First-principles data

Q: What does r2SCAN meta-GGA give for the (1 1 0) facet of palladium (Fm-3m, no. 225) (film 21.9 angstroms in thickness) (remark: doubtful: it includes the strain energy of another functional's geometry)?
A: The surface energy σ is 1.89 J/m2.
As measured, Pd (fcc, Fm-3m) has a mean surface energy of 2.1 J/m².

Q: What does PET-OMat-S (machine-learned potential) give for the (1 0 0) facet of KLi2PS4 (I-42m, no. 121) (film 6.5 angstroms in thickness)?
A: The surface energy σ is 0.20 J/m2.

Task: estimate the optB88-vdW result for the (0001) facet of Ru2Ir (P-3m1, no. 164) (film 13.2 angstroms in thickness) (remark: doubtful: it includes the strain energy of another functional's geometry).
Answer: surface energy σ 3.04 J/m2

Q: What does DFT-LDA give for the (010) surface of CoWP (Pnma) (7.5 Å film) (remark: doubtful: it includes the strain energy of another functional's geometry)?
A: The surface energy σ is 3.12 J/m2.

Task: estimate the GGA-PBE result for the (0 1 0) facet of indium monoselenide (Pnnm, no. 58) (film 16.7 angstroms in thickness).
Answer: surface energy σ 0.58 J/m2

Task: estimate the GGA-PBE result for the (0 0 1) facet of Ti2Ag (I4/mmm, no. 139) (film 11.8 angstroms in thickness).
Answer: surface energy σ 2.97 J/m2

Task: estimate the PET-MAD-S 1.6 (machine-learned potential) result for the (0001) facet of Ga13C2 (R-3m, no. 166) (film 11.9 angstroms in thickness).
Answer: surface energy σ 1.26 J/m2

Q: What does MEAM (force field) give for the (0 0 1) facet of Fe3Ni2 (Immm, no. 71) (film 6.7 angstroms in thickness)?
A: The surface energy σ is 2.20 J/m2.

Task: estimate the GGA-PBE result for the (0001) facet of alpha-quartz silica (film 7.4 angstroms in thickness).
Answer: surface energy σ 2.17 J/m2
As measured, SiO2 (quartz, P3121) has a mean surface energy of 0.78 J/m² (powder).

Task: estimate the r2SCAN meta-GGA result for the (11-20) facet of rhombohedral molybdenum diboride (film 9.1 angstroms in thickness) (remark: doubtful: it includes the strain energy of another functional's geometry).
Answer: surface energy σ 3.13 J/m2

Task: estimate the GGA-PBEsol result for the (1 1 0) facet of CsKSe (F-43m, no. 216) (film 5.7 angstroms in thickness).
Answer: surface energy σ 0.16 J/m2

Task: estimate the WC result for the (1 0 1) facet of dinickel boride (I4/mcm, no. 140) (film 8.0 angstroms in thickness) (remark: doubtful: it includes the strain energy of another functional's geometry).
Answer: surface energy σ 2.60 J/m2

Task: estimate the rev-vdW-DF2 result for the (0 1 0) facet of NbWGe2Si2 (Cm, no. 8) (film 4.9 angstroms in thickness) (remark: doubtful: it includes the strain energy of another functional's geometry).
Answer: surface energy σ 2.22 J/m2

Task: estimate the GGA-PBEsol result for the (1 1 0) facet of fcc copper (film 7.5 angstroms in thickness).
Answer: surface energy σ 1.94 J/m2
When Cu (Fm-3m) is measured, the mean surface energy is 1.72 J/m² (solid at melting point).

Task: estimate the MACE-MPA-0 (machine-learned potential) result for the (1 1 0) facet of MoFePt2 (P4/mmm, no. 123) (film 7.7 angstroms in thickness).
Answer: surface energy σ 2.21 J/m2

Task: estimate the GGA-PBE result for the (0 0 1) facet of HfTa2C3 (Immm, no. 71) (film 14.4 angstroms in thickness).
Answer: surface energy σ 3.59 J/m2

Q: What does MACE-MPA-0+D3(BJ) (machine-learned potential) give for the (001) surface of ZrTiO4 (C2/m) (13.0 Å film)?
A: The surface energy σ is 0.64 J/m2.

Task: estimate the r2SCAN meta-GGA result for the (1 0 1) facet of manganese distannide (I4/mcm, no. 140) (film 10.3 angstroms in thickness) (remark: doubtful: it includes the strain energy of another functional's geometry).
Answer: surface energy σ 0.60 J/m2

Q: What does DFT-LDA give for the (11-20) facet of zinc silicon nitride (P3m1, no. 156) (film 4.6 angstroms in thickness)?
A: The surface energy σ is 1.92 J/m2.

Task: estimate the r2SCAN meta-GGA result for the (0001) facet of trigonal tellurium (film 11.9 angstroms in thickness) (remark: doubtful: it includes the strain energy of another functional's geometry).
Answer: surface energy σ 0.42 J/m2

Task: estimate the DFT-LDA result for the (10-10) facet of Mg2PtSi (P63/mmc, no. 194) (film 3.7 angstroms in thickness) (remark: doubtful: it includes the strain energy of another functional's geometry).
Answer: surface energy σ 1.58 J/m2

Task: estimate the GGA-PBE result for the (1 0 0) facet of IrSbTe (Pca21, no. 29) (film 12.8 angstroms in thickness) (remark: doubtful: it includes the strain energy of another functional's geometry).
Answer: surface energy σ 1.15 J/m2

Q: What does PBEsol+D3(BJ) give for the (1 1 0) facet of SrCaPCl (P4/mmm, no. 123) (film 9.1 angstroms in thickness) (remark: doubtful: it includes the strain energy of another functional's geometry)?
A: The surface energy σ is 0.56 J/m2.

Q: What does SevenNet-0 (machine-learned potential) give for the (0 0 1) facet of rutile magnesium fluoride (P42/mnm, no. 136) (film 7.7 angstroms in thickness)?
A: The surface energy σ is 1.01 J/m2.